Calculated properties

When indium(I) sulfide (In2S) (space group No. 63) (-4.5% equibiaxial strain in (001)) is calculated with optB86b-vdW, the density of states within about 0.2 eV of the Fermi level is 0.232 states/eV per atom.
When scandium gallium indium sulfide (ScGaIn2S6) (space group No. 6) (keeping the ScGaBi2S6 lattice) is calculated with DFT-PBEsol, the static dielectric constant is 12.2.
When ordered In0.25Ga0.5Al0.25 (space group No. 47) is calculated with DFT (LDA), the theoretical band gap is 0.00 eV.
When MgZnTe2 (space group P-4m2) (+1.5% biaxial strain in the (100) plane, other dimensions held) is calculated with AM05, the energy relative to the unstrained cell is 4.204 meV/atom and the mean in-plane stress, positive in tension is 1.327 GPa.
When ordered Sn0.125Ge0.125Si0.75 (space group No. 6) is calculated with r²SCAN+SOC, the volume is 22.0 Å³/atom.
We ran hybrid DFT (HSE06) on ordered In0.25Al0.75P0.75Sb0.25 (space group No. 25) (-3% equibiaxial strain in (001)) and found that its lattice constant a is 3.942 Å, its lattice constant b is 3.943 Å, its lattice constant c is 11.84 Å, its density is 3.704 g/cm³, its mean distance to the nearest neighbour is 2.422 Å and its shortest distance from Sb to its first shell of neighbours is 2.586 Å.
When the Ta-Nb-Ru compound TaNb2Ru (space group No. 216) is calculated with DFT (r2SCAN), the electron-phonon coupling constant λ is 0.298 and the electrons' mean free path at 300 K is 10.65 nm.
When Zn2Y2Cu2As3P (space group Cm) is calculated with DFT (r2SCAN), the lattice constant a is 15.06 Å, the lattice constant b is 4.061 Å, the lattice constant c is 7.032 Å, the density is 6.036 g/cm³, the mean distance to the nearest neighbour is 2.527 Å and the β of the conventional cell is 117.8 °.
We ran GFN1-xTB (tight binding) on Ga3P2As (space group No. 31) and found that its volume is 23.0 Å³/atom.
When LaSiAl3 (space group I4mm) (on the lattice of LaGaAl3) is calculated with DFT (r2SCAN), the phonon-limited resistivity at 300 K is 28.5 μΩ cm.
When PdAuAgIn (space group I-4m2) is calculated with AM05, the theoretical band gap is 0.00 eV.
We ran DFT (r2SCAN) on Sr2MgN6C6O6 (space group No. 148) and found that its highest zone-centre vibration of the computed cell is 1577 cm⁻¹.
When BaCaSn3O8 (space group Cm) is calculated with B3LYP, the theoretical band gap is 4.11 eV.
We ran DFT-PBEsol on hexagonal gallium sesquisulfide (space group No. 169) (+1% equibiaxial strain in (11-20)) and found that its energy relative to the unstrained cell is 1.164 meV/atom and its mean in-plane stress, positive in tension is 0.860 GPa.
When chalcopyrite silver gallium diselenide is calculated with DFT-PBEsol, the formation energy is -0.41 eV/atom. Measurements on it find a formation enthalpy of -239.4 kJ/mol (298 K, EMF).
When rhombohedral bismuth(III) telluride (+1.5% strain applied along the [11-20] axis) is calculated with RS-DDH, the theoretical smallest direct gap is 0.570 eV. When unstrained Bi2Te3 (R-3m) is measured, the smallest direct gap is 0.18 eV.